Computed values

Hf_Al–Al_i defect pair in tetragonal Al3Hf (No. 139) (lowest-energy structure identified, Al3Ti-type (D0_22) host) was studied in PBEsol + dilute-defect thermodynamics (remark: not checked against measurements), where its effective (Arrhenius) formation energy at 300 °C (stoichiometric crystal) equals 2.14 eV, its effective (Arrhenius) formation energy at 300 °C (0.2 at.% excess Al) equals 3.59 eV and its effective (Arrhenius) formation energy at 300 °C (0.2 at.% excess Hf) equals 1.34 eV. A Si vacancy (VSi) in orthorhombic palladium monosilicide (No. 62) was studied in RPBE + dilute-defect thermodynamics (remark: the same calculation in r2SCAN missed its lab check on diffusion in compounds), where its effective (Arrhenius) formation energy at 300 °C (stoichiometric crystal) equals 0.74 eV, its effective (Arrhenius) formation energy at 300 °C (0.2 at.% excess Pd) equals 0.00 eV and its effective (Arrhenius) formation energy at 300 °C (0.2 at.% excess Si) equals 1.38 eV.